DFT results

PBE0-D3(BJ)/SMD//B3LYP-D4 with 12 explicit outer waters predicts that the ionization of the monoanion [Ta(C₆H₅O₇)(OH)₃]⁻ to the dianion [TaO(C₆H₅O₇)(OH)₂]²⁻ and H⁺ in aqueous media (ligand, in any protonation state: citrate) (remark: the same calculation in ωB97M-V/SMD missed its lab check; the method's mean absolute error on like measurements is 2.2 log units) has a pKa at 25 °C of 5.8.

PBEsol on HSE06 geometries gives a Hf substitutional on Si next to a Mg substitutional on Si in quartz (silicon(IV) oxide) [P3₂21] (charge -1, spin 1/2, about C1 symmetry, nucleus: Hf with 5 O at 1.92 to 2.39 Å, part of the defect, 2.01 Å from the atom with the most spin) (remark: HSE06, which gave the structure, may spread the hole too far; the isotropic part lacks core polarization) an isotropic ¹⁷⁷Hf hyperfine coupling a of -14.0 MHz and an axial ¹⁷⁷Hf hyperfine coupling b (A∥ = a + 2b) of 5.83 MHz.